DFT results

GGA-PBEsol run on RbSnAlF6 (space group P1) finished: static dielectric constant = 17.1
GGA-PBEsol run on MgZnO2 (space group P4/nmm), -1% equibiaxial strain in (001) finished: energy relative to the unstrained cell = 2.067 meV/atom, mean in-plane stress, positive in tension = -2.966 GPa